Relaxed structures from a DFT study of an α-In2Se3-type monolayer of In2Te3

They can include metastable forms, forms that only their symmetry keeps from distorting, and reference structures, such as a clean host or a free molecule. Many lattices were held, and may come from another functional.

A free-standing sheet (2 In and 3 Te atoms), relaxed in r2SCAN+rVV10 with the lattice free:
5
Lattice="3.7476 -2.1637 0 3.7476 2.1637 0 0 0 22" pbc="T T F"
Te 0 0 7.325
In 2.498 0 8.685
Te 2.498 0 11.406
In 4.997 0 13.206
Te 0 0 14.671

A free-standing sheet (2 In and 3 Te atoms), relaxed in r2SCAN+rVV10:
5
Lattice="3.7476 -2.1637 0 3.7476 2.1637 0 0 0 22" pbc="T T F"
Te 5.996 0 7.573
In 0.999 0 9.017
Te 3.498 0 11
In 5.996 0 12.983
Te 0.999 0 14.427

A free-standing sheet (2 In and 3 Te atoms), relaxed in r2SCAN+rVV10:
5
Lattice="3.7476 -2.1637 0 3.7476 2.1637 0 0 0 22" pbc="T T F"
Te 2.998 0 7.33
In 5.497 0 8.688
Te 5.497 0 11.408
In 2.998 0 13.208
Te 0.5 0 14.671

A free-standing sheet (2 In and 3 Te atoms), relaxed in r2SCAN+rVV10 with the lattice free:
5
Lattice="3.6497 -2.1071 0 3.6497 2.1071 0 0 0 22" pbc="T T F"
Te 5.839 0 7.485
In 0.973 0 9.003
Te 3.406 0 11
In 5.839 0 12.997
Te 0.973 0 14.515

A free-standing sheet (2 In and 3 Te atoms), relaxed in r2SCAN+rVV10 with the lattice free:
5
Lattice="3.7628 -2.1725 0 3.7041 2.0708 0 0 0 22" pbc="T T F"
Te 6.066 -0.141 7.475
In 1.063 -0.163 8.932
Te 3.065 0.195 11
In 6.136 -0.065 13.068
Te 1.094 -0.063 14.525

A free-standing sheet (2 In and 3 Te atoms), relaxed in r2SCAN+rVV10 with the lattice free:
5
Lattice="3.7474 -2.1188 0 3.7474 2.1188 0 0 0 22" pbc="T T F"
Te 6.222 0 7.464
In 1.172 0 8.9
Te 3.013 0 11.034
In 6.081 0 13.069
Te 0.999 0 14.533

A free-standing sheet (2 In and 3 Te atoms), relaxed in r2SCAN+rVV10 with the lattice free:
5
Lattice="3.7524 -2.1665 0 3.7524 2.1665 0 0 0 22" pbc="T T F"
Te 3.002 0 7.333
In 5.504 0 8.688
Te 5.504 0 11.409
In 3.002 0 13.207
Te 0.5 0 14.667

A free-standing sheet (2 In and 3 Te atoms), relaxed in r2SCAN+rVV10:
5
Lattice="3.7476 -2.1637 0 3.7476 2.1637 0 0 0 22" pbc="T T F"
Te 6.132 0.01 7.499
In 1.109 -0.061 8.931
Te 3.085 0.239 11
In 6.104 -0.065 13.069
Te 1.059 -0.122 14.501

A free-standing sheet (2 In and 3 Te atoms), relaxed in r2SCAN+rVV10 while held at one point of the path of reversal:
5
Lattice="3.7476 -2.1637 0 3.7476 2.1637 0 0 0 22" pbc="T T F"
Te 6.133 0.011 7.503
In 1.109 -0.06 8.936
Te 3.085 0.237 11.005
In 6.103 -0.066 13.074
Te 1.059 -0.122 14.506

A free-standing sheet (2 In and 3 Te atoms), relaxed in r2SCAN:
5
Lattice="3.7721 -2.1778 0 3.7721 2.1778 0 0 0 22" pbc="T T F"
Te 6.035 0 7.576
In 1.006 0 9.009
Te 3.521 0 11
In 6.035 0 12.991
Te 1.006 0 14.424

A free-standing sheet (2 In and 3 Te atoms), relaxed in r2SCAN:
5
Lattice="3.7721 -2.1778 0 3.7721 2.1778 0 0 0 22" pbc="T T F"
Te 0.001 0 7.272
In 2.515 0 8.622
Te 2.515 0 11.348
In 5.029 0 13.151
Te -0.001 0 14.606

A free-standing sheet (2 In and 3 Te atoms), relaxed in r2SCAN:
5
Lattice="3.7721 -2.1778 0 3.7721 2.1778 0 0 0 22" pbc="T T F"
Te 3.018 0 7.336
In 5.532 0 8.683
Te 5.532 0 11.409
In 3.018 0 13.211
Te 0.503 0 14.664

A free-standing sheet (2 In and 3 Te atoms), relaxed in r2SCAN with the lattice free:
5
Lattice="3.6714 -2.1197 0 3.6714 2.1197 0 0 0 22" pbc="T T F"
Te 5.874 0 7.487
In 0.979 0 8.993
Te 3.427 0 11
In 5.874 0 13.007
Te 0.979 0 14.513

A free-standing sheet (2 In and 3 Te atoms), relaxed in r2SCAN with the lattice free:
5
Lattice="3.7911 -2.1888 0 3.7284 2.0801 0 0 0 22" pbc="T T F"
Te 6.12 -0.139 7.471
In 1.079 -0.164 8.917
Te 3.063 0.207 11
In 6.183 -0.079 13.083
Te 1.1 -0.079 14.529

A free-standing sheet (2 In and 3 Te atoms), relaxed in r2SCAN with the lattice free:
5
Lattice="3.7716 -2.1776 0 3.7944 2.217 0 0 0 22" pbc="T T F"
Te 2.898 -1.466 7.296
In 1.601 0.748 8.652
Te 2.95 0.354 11
In 5.706 -0.852 13.348
Te 4.5 1.309 14.704

A free-standing sheet (2 In and 3 Te atoms), relaxed in r2SCAN with the lattice free:
5
Lattice="3.7726 -2.1776 0 3.7726 2.1776 0 0 0 22" pbc="T T F"
Te 0 0 7.272
In 2.515 0 8.621
Te 2.514 0 11.349
In 5.03 0 13.151
Te 0.001 0 14.606

A free-standing sheet (2 In and 3 Te atoms), relaxed in r2SCAN with the lattice free:
5
Lattice="3.7767 -2.1805 0 3.7767 2.1805 0 0 0 22" pbc="T T F"
Te 3.021 0 7.339
In 5.539 0 8.683
Te 5.539 0 11.41
In 3.021 0 13.21
Te 0.504 0 14.661

A free-standing sheet (2 In and 3 Te atoms), relaxed in r2SCAN:
5
Lattice="3.7721 -2.1778 0 3.7721 2.1778 0 0 0 22" pbc="T T F"
Te 6.23 0.083 7.481
In 1.165 0.013 8.896
Te 3.073 0.258 11
In 6.104 -0.144 13.104
Te 1.031 -0.21 14.519

A free-standing sheet (2 In and 3 Te atoms), relaxed in r2SCAN:
5
Lattice="3.7721 -2.1778 0 3.7721 2.1778 0 0 0 22" pbc="T T F"
Te 2.895 -1.469 7.285
In 1.585 0.721 8.656
Te 2.942 0.334 11
In 5.7 -0.862 13.344
Te 4.48 1.277 14.715

A free-standing sheet (2 In and 3 Te atoms), relaxed in r2SCAN while held at one point of the path of reversal:
5
Lattice="3.7721 -2.1778 0 3.7721 2.1778 0 0 0 22" pbc="T T F"
Te 2.909 -1.505 7.287
In 1.597 0.664 8.662
Te 3.028 0.518 10.999
In 5.635 -0.916 13.354
Te 4.434 1.239 14.722

A free-standing sheet (2 In and 3 Te atoms), relaxed in r2SCAN:
5
Lattice="3.7721 -2.1778 0 3.7721 2.1778 0 0 0 22" pbc="T T F"
Te 5.532 0.871 7.333
In 4.275 -1.307 8.788
Te 3.018 0.871 10.591
In 3.018 0.871 13.318
Te 5.532 0.871 14.667

A free-standing sheet (2 In and 3 Te atoms), relaxed in PBEsol with the lattice free:
5
Lattice="3.7318 -2.1545 0 3.7318 2.1545 0 0 0 22" pbc="T T F"
Te 0 0 7.351
In 2.488 0 8.716
Te 2.488 0 11.439
In 4.976 0 13.208
Te 0 0 14.672

A free-standing sheet (2 In and 3 Te atoms), relaxed in PBEsol:
5
Lattice="3.7318 -2.1545 0 3.7318 2.1545 0 0 0 22" pbc="T T F"
Te 5.971 0 7.585
In 0.995 0 9.046
Te 3.483 0 11
In 5.971 0 12.954
Te 0.995 0 14.415

A free-standing sheet (2 In and 3 Te atoms), relaxed in PBEsol:
5
Lattice="3.7318 -2.1545 0 3.7318 2.1545 0 0 0 22" pbc="T T F"
Te 0.002 -0.002 7.345
In 2.491 -0.002 8.711
Te 2.487 0 11.434
In 4.974 0.001 13.203
Te 3.73 -2.153 14.667

A free-standing sheet (2 In and 3 Te atoms), relaxed in PBEsol:
5
Lattice="3.7318 -2.1545 0 3.7318 2.1545 0 0 0 22" pbc="T T F"
Te 6.145 0 7.535
In 1.133 0 8.951
Te 3.053 0 11.025
In 6.063 0 13.02
Te 1.021 0 14.469

A free-standing sheet (2 In and 3 Te atoms), relaxed in PBEsol:
5
Lattice="3.7318 -2.1545 0 3.7318 2.1545 0 0 0 22" pbc="T T F"
Te 2.985 0 7.342
In 5.473 0 8.705
Te 5.473 0 11.428
In 2.985 0 13.196
Te 0.498 0 14.657

A free-standing sheet (2 In and 3 Te atoms), relaxed in PBEsol with the lattice free:
5
Lattice="3.6257 -2.0933 0 3.6257 2.0933 0 0 0 22" pbc="T T F"
Te 5.801 0 7.5
In 0.967 0 9.023
Te 3.384 0 11
In 5.801 0 12.977
Te 0.967 0 14.5

A free-standing sheet (2 In and 3 Te atoms), relaxed in PBEsol with the lattice free:
5
Lattice="3.7351 -2.1565 0 3.6801 2.0613 0 0 0 22" pbc="T T F"
Te 6.016 -0.132 7.502
In 1.048 -0.148 8.965
Te 3.08 0.175 11
In 6.079 -0.06 13.035
Te 1.079 -0.058 14.498

A free-standing sheet (2 In and 3 Te atoms), relaxed in PBEsol with the lattice free:
5
Lattice="3.7187 -2.1006 0 3.7187 2.1006 0 0 0 22" pbc="T T F"
Te 6.067 0 7.507
In 1.06 0 8.965
Te 3.057 0 10.998
In 6.103 0 13.031
Te 1.067 0 14.5

A free-standing sheet (2 In and 3 Te atoms), relaxed in PBEsol with the lattice free:
5
Lattice="3.7384 -2.1584 0 3.7384 2.1584 0 0 0 22" pbc="T T F"
Te 2.991 0 7.347
In 5.483 0 8.706
Te 5.483 0 11.429
In 2.991 0 13.194
Te 0.498 0 14.652

A free-standing sheet (2 In and 3 Te atoms), relaxed in PBEsol:
5
Lattice="3.7318 -2.1545 0 3.7318 2.1545 0 0 0 22" pbc="T T F"
Te 6.082 -0.01 7.538
In 1.083 -0.075 8.973
Te 3.11 0.215 11
In 6.08 -0.039 13.027
Te 1.06 -0.091 14.462

A free-standing sheet (2 In and 3 Te atoms), relaxed in PBEsol while held at one point of the path of reversal:
5
Lattice="3.7318 -2.1545 0 3.7318 2.1545 0 0 0 22" pbc="T T F"
Te 6.084 -0.009 7.541
In 1.084 -0.075 8.977
Te 3.109 0.22 11.005
In 6.079 -0.041 13.033
Te 1.058 -0.094 14.468

A free-standing sheet (2 In and 3 Te atoms), relaxed in LDA with the lattice free:
5
Lattice="3.695 -2.1333 0 3.695 2.1333 0 0 0 22" pbc="T T F"
Te 0 0 7.376
In 2.463 0 8.732
Te 2.463 0 11.435
In 4.927 0 13.192
Te 0 0 14.651

A free-standing sheet (2 In and 3 Te atoms), relaxed in LDA:
5
Lattice="3.695 -2.1333 0 3.695 2.1333 0 0 0 22" pbc="T T F"
Te 5.912 0 7.607
In 0.985 0 9.064
Te 3.449 0 11
In 5.912 0 12.936
Te 0.985 0 14.393

A free-standing sheet (2 In and 3 Te atoms), relaxed in LDA:
5
Lattice="3.695 -2.1333 0 3.695 2.1333 0 0 0 22" pbc="T T F"
Te 3.696 2.133 7.368
In 2.464 -0.001 8.725
Te 2.463 -0.001 11.427
In 4.926 0 13.185
Te 3.695 -2.132 14.644

A free-standing sheet (2 In and 3 Te atoms), relaxed in LDA:
5
Lattice="3.695 -2.1333 0 3.695 2.1333 0 0 0 22" pbc="T T F"
Te 6.056 0 7.567
In 1.097 0 8.982
Te 3.047 0 11.015
In 6.016 0 12.996
Te 1.027 0 14.439

A free-standing sheet (2 In and 3 Te atoms), relaxed in LDA:
5
Lattice="3.695 -2.1333 0 3.695 2.1333 0 0 0 22" pbc="T T F"
Te 2.956 0 7.365
In 5.419 0 8.719
Te 5.419 0 11.422
In 2.956 0 13.178
Te 0.493 0 14.635

A free-standing sheet (2 In and 3 Te atoms), relaxed in LDA with the lattice free:
5
Lattice="3.5945 -2.0753 0 3.5945 2.0753 0 0 0 22" pbc="T T F"
Te 5.751 0 7.525
In 0.959 0 9.041
Te 3.355 0 11
In 5.751 0 12.959
Te 0.959 0 14.475

A free-standing sheet (2 In and 3 Te atoms), relaxed in LDA with the lattice free:
5
Lattice="3.6951 -2.1333 0 3.6453 2.0472 0 0 0 22" pbc="T T F"
Te 5.952 -0.12 7.529
In 1.036 -0.137 8.987
Te 3.067 0.167 11
In 6.009 -0.056 13.013
Te 1.063 -0.055 14.471

A free-standing sheet (2 In and 3 Te atoms), relaxed in LDA with the lattice free:
5
Lattice="3.681 -2.0823 0 3.681 2.0823 0 0 0 22" pbc="T T F"
Te 5.993 0 7.535
In 1.04 0 8.99
Te 3.046 0 10.995
In 6.041 0 13.009
Te 1.059 0 14.472

A free-standing sheet (2 In and 3 Te atoms), relaxed in LDA with the lattice free:
5
Lattice="3.702 -2.1374 0 3.702 2.1374 0 0 0 22" pbc="T T F"
Te 2.962 0 7.37
In 5.43 0 8.72
Te 5.43 0 11.423
In 2.962 0 13.176
Te 0.494 0 14.629

A free-standing sheet (2 In and 3 Te atoms), relaxed in LDA:
5
Lattice="3.695 -2.1333 0 3.695 2.1333 0 0 0 22" pbc="T T F"
Te 6.012 -0.018 7.566
In 1.066 -0.077 8.996
Te 3.096 0.203 11
In 6.019 -0.031 13.004
Te 1.051 -0.078 14.434

A free-standing sheet (2 In and 3 Te atoms), relaxed in LDA while held at one point of the path of reversal:
5
Lattice="3.695 -2.1333 0 3.695 2.1333 0 0 0 22" pbc="T T F"
Te 6.014 -0.016 7.57
In 1.067 -0.078 9.001
Te 3.097 0.209 11.005
In 6.017 -0.034 13.009
Te 1.049 -0.081 14.439

A free-standing sheet (4 In and 6 Te atoms), loosely relaxed in r2SCAN+rVV10:
10
Lattice="7.4953 -4.3274 0 3.7476 2.1637 0 0 0 22" pbc="T T F"
Te 10.054 -2.262 7.375
Te 6.304 0.206 7.556
In 5.154 -2.135 8.623
In 1.119 0.268 9.087
Te 6.905 -2.294 10.867
Te 3.121 -0.063 11.131
In 9.937 -2.029 12.912
In 6.126 0.502 13.372
Te 4.981 -1.835 14.442
Te 0.973 0.482 14.622

A free-standing sheet (2 In and 3 Te atoms), loosely relaxed in r2SCAN+rVV10:
5
Lattice="3.7476 -2.1637 0 3.7476 2.1637 0 0 0 22" pbc="T T F"
Te 5.379 0.655 7.333
In 4.13 -1.508 8.797
Te 2.879 0.653 10.599
In 2.874 0.652 13.319
Te 5.373 0.652 14.68
